* clean (0001) facet of Ru, reaction [C4H8O3P]H* + RuO4 → [C4H8O3P]ORuO2(OH)* at a full inhibitor layer of butylphosphonic acid (bound by BuPO3H2 → PC4H10O3* + ½ H2; 5.7 per nm²), 1.57 nm² cell: rev-vdW-DF2//r2SCAN+rVV10 (remark: not checked against measurements; the adsorbed precursor is ionized, so this holds only at about one per cell; the reference layer relaxed to a lower form) activation energy Ea referenced to the adsorbed state 1.41 eV
* hydrogenated a-SiCN containing 21 atom % H (Si₄₆N₃₂C₂₆H₂₈ supercell), reaction Si-H + HF → Si-F + H2 of one molecule with one Si-H bond, at the bond with the lowest transition state found: rev-vdW-DF2 on r2SCAN+rVV10 geometries (remark: barely checked against measurements; the glass is a bond-switching model; this glass's gap and easiest reactions may be those of defects; probably about 0.2 eV too low, to judge by coupled cluster on molecules; a higher saddle may lie on the way) ETS − E(lowest state of the molecule beside the bond) 0.63 eV
* Si(111), with one H on each top Si atom, etch step H2O2(g) → H2O (near the surface, with no covalent bond to it) + O (on a further Si and a further H), with the surface's Si-H parted (the first reaction of H2O2 near the Si-H end group's bond of (*Si)3SiH), 1.15 nm² cell: RPBE//r2SCAN+rVV10 (remark: r2SCAN+rVV10 missed its lab check on barriers; another bond may react more easily) activation energy Ea, referenced to the adsorbed state 0.74 eV, transition-state energy relative to the separated reactants 0.83 eV, backward reaction barrier 4.76 eV, highest overall barrier between any state and a later state on the energy profile 0.83 eV
* amorphous WO3 with 4.1 OH per nm² (a model of tungsten's native oxide), reaction Ru(dmbd)(CO)3 → Ru(dmbd)(CO)2* + CO (Ru(dmbd)(CO)3 = tricarbonyl(2,3-dimethylbutadiene)ruthenium), 1.46 nm² cell: rev-vdW-DF2//r2SCAN+rVV10 (remark: r2SCAN+rVV10 missed its lab check on barriers; a lower path may exist; one patch of a glass that a learned potential made) activation energy Ea referenced to the adsorbed state 1.63 eV, transition-state energy relative to the separated reactants 0.93 eV
* α-cristobalite SiO₂(101) with a single-silanol density of 4.9 nm⁻², reaction O-Zr(C5H5)(NMe2)2* + NH2 → O-Zr(C5H5)(NMe2)(NMeCH2)* + NH3 (hydrogen abstraction by a radical; following O-H* + ZrCp(NMe2)3 → O-Zr(C5H5)(NMe2)2* + HNMe2; the grafted Zr is bonded to one O of the surface), 1.63 nm² cell: r2SCAN+rVV10 (remark: not checked against measurements; depends by tenths of an eV on whether the radical is hydrogen-bonded; depends on whether the radical takes a hydrogen bond) forward barrier from the adsorbed state 0.04 eV, transition-state energy relative to the separated reactants -0.17 eV, reverse energy barrier from the product state before desorption 1.34 eV, overall ΔE‡ including the desorption step (greatest rise from any state to any that follows it) 0.69 eV
* bare amorphous HfO₂ surface, ligand transfer O* + COCl2 → O-COCl* + Cl*, which hands Cl to a top Hf atom (originally bonded to 5 O), 1.19 nm² cell: RPBE//r2SCAN+rVV10 (remark: not checked against measurements; one patch of a glass that a learned potential made) activation energy Ea, referenced to the adsorbed state 0.27 eV, transition-state energy relative to the separated reactants 0.29 eV, backward reaction barrier 2.24 eV
* bare Ir(111) facet, reaction Cl* + SiMe3* → SiMe3Cl (ligand's removal by a reducing agent's fragment; following SiMe3Cl → SiMe3* + Cl*; the grafted Si is bonded to one Ir of the surface), 1.02 nm² cell: r2SCAN+rVV10 (remark: not checked against measurements) Ea 1.58 eV, energy barrier of the reverse surface reaction, from adsorbed products 0.89 eV
* amorphous Al₂O₃ with 7.2 OH/nm², reaction Ru(tmm)(CO)3 → Ru(tmm)(CO)2* + CO (Ru(tmm)(CO)3 = tricarbonyl(trimethylenemethane)ruthenium), 1.11 nm² cell: ωB97M-V//r2SCAN+rVV10 (remark: r2SCAN+rVV10 missed its lab check on barriers; a lower path may exist; one patch of a glass that a learned potential made; the slab has a lower form) activation energy Ea referenced to the adsorbed state 1.51 eV, transition-state energy relative to the separated reactants 0.70 eV
* amorphous Si₃N₄ film surface with NH₂ and NH site densities of 4.3 and 4.3 nm⁻², respectively, reaction N-H* + Ru(cymene)(chd) → N-Ru(cymene)(chd·H)* (Ru(cymene)(chd) = (1,3-cyclohexadiene)(p-cymene)ruthenium), 1.16 nm² cell: r2SCAN+rVV10 (remark: this method missed its lab check on barriers; a lower path may exist; crowded by its periodic images; its edge-sharing tetrahedra may be unusually reactive; one patch of a glass that a learned potential made; the slab has a lower form) activation energy Ea referenced to the adsorbed state 1.67 eV, transition-state energy relative to the separated reactants 0.63 eV
* amorphous Ta₂O₅ with 4.7 OH/nm², reaction O-H* + MoCl5 → O-MoCl4* + HCl at a full inhibitor layer of aniline (bound by aniline + OH* → C6H6N* + H2O; 3.9 per nm²), less one molecule per cell,, 1.27 nm² cell: optB88-vdW//r2SCAN+rVV10 (remark: not checked against measurements; one patch of a glass that a learned potential made; the adsorbed precursor is ionized, so this holds only at about one per cell; the slab has a lower form) activation energy Ea referenced to the adsorbed state 0.85 eV
* GaN (0001) surface, 2×2, Ga adatoms, otherwise adsorbate-free, reaction PH3(g) → PH2* + H* (dissociative adsorption; PH2 goes to the Ga rest atom and H to the Ga adatom) at an adatom and the nearest rest atom (bare Ga and bare Ga), 1.05 nm² cell: HSE06-D3(BJ)//r2SCAN+rVV10 (remark: r2SCAN+rVV10 missed its lab check on barriers) Ea (relative to the adsorbed state) 0.76 eV, transition-state energy relative to the separated reactants -0.68 eV, backward reaction barrier 1.15 eV
* strained Si₀.₅Ge₀.₅(001)-(2×1):H, lattice-matched in plane to Si (strain −2.0%), reaction PH3(g) + H* → PH2* + H2(g) (exchange with a surface group; the two bonds swap partners) at a surface Si atom, 2.36 nm² cell: rev-vdW-DF2//r2SCAN+rVV10 (remark: not checked against measurements; one random arrangement of the alloy) Ea (relative to the adsorbed state) 2.03 eV, transition-state energy relative to the separated reactants 1.81 eV, energy barrier of the reverse surface reaction, from adsorbed products 2.16 eV, Ea,overall incl. desorption (largest energy increase from any state to a later one) 2.03 eV
* H-terminated Ge(100)-(2×1) (one H per dimer atom), etch step (*Ge)2(*GeH)GeF + HCl(g) → (*Ge)(*GeH)GeClF + *GeH (HCl breaking the Ge-Ge back bond), 1.28 nm² cell: rev-vdW-DF2//r2SCAN+rVV10 (remark: r2SCAN+rVV10 missed its lab check on barriers) forward barrier from the adsorbed state 1.42 eV, transition-state energy relative to the separated reactants 1.03 eV, ΔE‡_rev 1.13 eV, overall barrier height (largest energy of any state relative to any preceding state) 1.42 eV
* amorphous phase of Al₃O₃N, reaction Al-N + H2O → Al-OH + H-N of one molecule with one Al-N bond, at one 1.87 Å bond picked for a low transition state, with the attacked Al bonded to 3 O and 1 N, and the leaving N to 4 Al at angles of 87°, 116° and 129° to the bond: r2SCAN on r2SCAN+rVV10 geometries (remark: barely checked against measurements; a learned potential made the glass; other bonds change too; probably about 0.2 eV too low, to judge by coupled cluster on molecules; the search is unsure in glasses with a metal; includes the molecule's move from another atom, where it may react more easily; the attacked bond doesn't fully break) ETS − E(lowest state of the molecule beside the bond) 0.47 eV
* clean (111) facet of Cu, reaction MoCl5 → MoCl5* (between the inhibitors) at a full inhibitor layer of acetic acid (bound by AcOH → C2H3O2* + ½ H2; 6.7 per nm²), less one molecule per cell,, 1.48 nm² cell: optB88-vdW//r2SCAN+rVV10 (remark: not checked against measurements; the adsorbed precursor is ionized, so this holds only at about one per cell; the inhibitors move aside, over an unknown barrier; the top may be a constrained point on the way into the layer) activation energy Ea referenced to the adsorbed state 0.59 eV
* hydroxylated anatase TiO2(001), with 4.7 terminal OH per nm², etch step *Ti + *OH + HF(g) + HF(g) → *Ti-F + HF(g) + H2O(g) (HF turning OH into H2O, with a second HF as the proton's relay), 1.28 nm² cell: HSE06-D3(BJ)//r2SCAN+rVV10 (remark: not checked against measurements) activation energy Ea, referenced to the adsorbed state 0.50 eV, transition-state energy relative to the separated reactants -0.70 eV
* bare Ta(110) facet, reaction Ru(dmbd)(CO)3 → Ru(dmbd)(CO)2* + CO* (dissociative adsorption; dmbd = 2,3-dimethylbutadiene), 1.23 nm² cell: RPBE//r2SCAN+rVV10 (remark: r2SCAN+rVV10 missed its lab check on barriers) Ea (relative to the adsorbed state) 0.20 eV, transition-state energy relative to the separated reactants -3.85 eV, backward reaction barrier 0.59 eV
* amorphous phase of MgSiO₃, reaction Mg-O + HF → Mg-F + H-O of one molecule with one Mg-O bond, at one 3.05 Å bond picked as typical, with the attacked Mg bonded to 5 O, and the leaving O to 2 Si at angles of 77° and 149° to the bond: PBE0-D3(BJ) on r2SCAN+rVV10 geometries (remark: barely checked against measurements; a learned potential made the glass; other bonds change too; probably about 0.2 eV too low, to judge by coupled cluster on molecules; the search is unsure in glasses with a metal; the attacked bond doesn't fully break) ETS − E(lowest state of the molecule beside the bond) 1.16 eV
* 4H-SiC(0001) that is otherwise covered with H, reaction CH3* → CH2* + H* (decomposition of an adsorbed fragment; the group's H moves to a surface Si atom that is two bonds from its site) at two neighbouring top atoms (Si-CH3 and bare Si), 0.98 nm² cell: r2SCAN+rVV10 (remark: this method missed its lab check on barriers) Ea 1.36 eV, backward reaction barrier 0.82 eV
* Cu₂O(100) with 5.6 bridging OH/nm² (model of native copper oxide), reaction Zr(NMe2)4 → Zr(NMe2)3* + NMe2* (with further changes of bonds; Zr(NMe2)4 = tetrakis(dimethylamido)zirconium), 1.43 nm² cell: rev-vdW-DF2//r2SCAN+rVV10 (remark: r2SCAN+rVV10 missed its lab check on barriers; crowded by its periodic images; includes a rearrangement of the surface; the saddle may be that of another motion) activation energy Ea referenced to the adsorbed state 0.54 eV
* Re(0001) with 1.0 F per nm² on its terrace, etch step *Re + *F → ReF(g) (the Re is an adatom, and takes F from the terrace), 1.05 nm² cell: rev-vdW-DF2//r2SCAN+rVV10 (remark: not checked against measurements; a higher saddle may lie on the way) Ea 0.30 eV, transition-state energy relative to the adsorbed products 1.35 eV
* otherwise hydrogen-terminated germanium (001)-2×1 surface in which the first atom shares its dimer with one boron atom, reaction Cl* + H* → HCl(g) (recombinative desorption) at neighbouring atoms of two dimers in one row (Ge-Cl and Ge-H), no H on B, 2.56 nm² cell: r2SCAN+rVV10 (remark: this method missed its lab check on barriers; no saddle was found) Ea 2.22 eV
* amorphous Si₂N₂O slab bearing NH₂ (1.7 nm⁻²), OH (3.4 nm⁻²) and NH (3.4 nm⁻²), reaction O-H* + AsH3 → O-AsH2* + H2, 1.18 nm² cell: rev-vdW-DF2//r2SCAN+rVV10 (remark: r2SCAN+rVV10 missed its lab check on barriers; its edge-sharing tetrahedra may be unusually reactive; one patch of a glass that a learned potential made; the slab has a lower form) activation energy Ea referenced to the adsorbed state 2.23 eV, transition-state energy relative to the separated reactants 1.96 eV
* clean (100)-oriented TiN surface, reaction AlHMe2 → AlMe2* + H* (AlHMe2 = hydridodimethylaluminium), 1.16 nm² cell: optB88-vdW//r2SCAN+rVV10 (remark: r2SCAN+rVV10 missed its lab check on barriers) activation energy Ea referenced to the adsorbed state 1.79 eV, transition-state energy relative to the separated reactants -0.52 eV